compound; space group; system; measured; theory; remark; result
4H-SiC; P63mc, No. 186; vacancy–Ga defect pair (V_C–Ga_Si), hk pair with h on the Si sublattice and k on the C sublattice, net magnetic moment 0 μB when the charge is +1 and 1 μB when it is 0; -; DD-r²SCAN; -; "transition level above valence band (+1/0) 2.18 eV; transition level below conduction band (+1/0) 1.33 eV"
zincblende InP; F-43m, No. 216; Si-for-P substitution (Si_P), M_tot = 1 μ_B at q = 0, M_tot = 0 μ_B at q = -1; InP (F-43m): defect level above the valence band 31 meV (for Si, acceptor, approximate, deduced from luminescence), defect level above the valence band 0.03 eV (for Si, acceptor); DD-r²SCAN; -; "transition level above valence band (0/-1) 0.24 eV; transition level below conduction band (0/-1) 1.24 eV"
zircon-type HfSiO4; -; Zn-for-Hf substitution (Zn_Hf); -; r²SCAN with HSE06 band edges + a polaron self-interaction correction; "a charge may not be stable; the host's gap may be too narrow; the carriers probably lie mostly on the host's atoms"; "transition level above valence band (-1/-2) 1.58 eV; transition level below conduction band (-1/-2) 5.66 eV"
Mg on Sn's site in free-standing monolayer 1T-SnSe2; -; -; -; HSE06; "one charge is never the lowest in HSE06 (negative U); such values missed their lab check"; "transition level above valence band (0/-1) 1.65 eV; transition level below conduction band (0/-1) -0.12 eV; transition level relative to the vacuum level (0/-1) -4.93 eV; transition level above valence band (-1/-2) 1.11 eV; transition level below conduction band (-1/-2) 0.41 eV; transition level relative to the vacuum level (-1/-2) -5.47 eV"
zinc-blende AlAs; F-43m; O on As's site, in its lowest form at each charge; -; HSE06; not checked against measurements; "transition level above valence band (+1/0) 1.41 eV; pressure coefficient of the transition level's height above the valence band (+1/0) -15 meV/GPa; pressure coefficient of the transition level's depth below the conduction band (+1/0) -5 meV/GPa"
diamond (C); -; Ti substitutional (Ti_C), ground-state structure at each charge state q; -; DD-r²SCAN; -; "transition level above valence band (+1/0) 0.18 eV; pressure coefficient of the transition level's height above the valence band (+1/0) 0 meV/GPa; pressure coefficient of the transition level's depth below the conduction band (+1/0) 6 meV/GPa"
zinc-blende GaAs; F-43m; As on Ga's site next to interstitial H, in its lowest form at each charge; -; HSE06; -; "transition level above valence band (+1/-1) 1.09 eV; pressure coefficient of the transition level's height above the valence band (+1/-1) 8 meV/GPa; pressure coefficient of the transition level's depth below the conduction band (+1/-1) 110 meV/GPa"
3R-MoS2; -; Fe-for-Mo substitution (Fe_Mo); -; r²SCAN+rVV10 with HSE06 band edges; "less sure for a partly filled d or f shell; this method missed its lab check"; "transition level above valence band (+1/0) 0.23 eV; transition level below conduction band (+1/0) 1.20 eV; transition level above valence band (0/-1) 0.66 eV; transition level below conduction band (0/-1) 0.77 eV"
Hf_S point defect in suspended monolayer 1T-HfS2; -; -; -; dielectric-dependent range-separated hybrid r²SCAN; such values missed their lab check; "transition level above valence band (0/-1) 2.53 eV; transition level below conduction band (0/-1) 0.52 eV; transition level relative to the vacuum level (0/-1) -4.96 eV"
Ge4Se3S; P-1; B on S's site, an ordered alloy; -; HSE06; -; "transition level above valence band (+1/-1) 0.40 eV; transition level below conduction band (+1/-1) 1.08 eV; transition level above valence band (-1/-2) 0.71 eV; transition level below conduction band (-1/-2) 0.76 eV; transition level above valence band (-2/-3) 0.96 eV; transition level below conduction band (-2/-3) 0.52 eV"
Cl_Se in free-standing puckered monolayer SnSe; -; -; -; rev-vdW-DF2; "the same atoms are lower as another defect; such values missed their lab check"; "transition level above valence band (-1/-2) 1.41 eV; transition level below conduction band (-1/-2) -0.40 eV; transition level relative to the vacuum level (-1/-2) -3.13 eV; transition level above valence band (+1/-1) 0.85 eV; transition level below conduction band (+1/-1) 0.16 eV; transition level relative to the vacuum level (+1/-1) -3.68 eV"
Si2ON2; Cmc21; Cu on Si's site; -; G0W0 from r²SCAN + r²SCAN relaxation energies; "less sure for a partly filled d or f shell; an unsure finite-size correction; the host's gap may be too narrow; not converged with the cell's size; not checked against measurements"; transition level above valence band (-2/-3) 6.58 eV
monoclinic HfO2; P21/c; W on Hf's site, net spin 2 μB at charge -2 and 1 μB at charge -3, in a metastable form at charge -2; -; DD-r²SCAN; "one charge is never the lowest (negative U); the same atoms are lower as another defect"; "transition level above valence band (-2/-3) 5.83 eV; transition level below conduction band (-2/-3) 0.75 eV"
monoclinic ZrO2; -; Rh-for-Zr substitution (Rh_Zr), M_tot = 1 μ_B at q = -2, M_tot = 0 μ_B at q = -3; -; HISS; "one charge is never the lowest (negative U); this method missed its lab check"; "transition level above valence band (-2/-3) 4.86 eV; transition level below conduction band (-2/-3) 1.28 eV"
C_S point defect in suspended monolayer 1T-ZrS2; -; -; -; HSE06; "the same atoms are lower as another defect; such values missed their lab check"; "transition level above valence band (+2/0) 0.92 eV; transition level below conduction band (+2/0) 1.14 eV; transition level relative to the vacuum level (+2/0) -6.19 eV; transition level above valence band (0/-2) 1.33 eV; transition level below conduction band (0/-2) 0.73 eV; transition level relative to the vacuum level (0/-2) -5.78 eV"
Ta3N5; Cmcm, No. 63; Na-for-Ta substitution (Na_Ta), Wyckoff position 4c, coordinated by 6 N at an average distance of 2.08 Å; -; r²SCAN with HSE06 band edges; a charge may not be stable; "transition level above valence band (0/-4) 1.12 eV; transition level below conduction band (0/-4) 1.15 eV"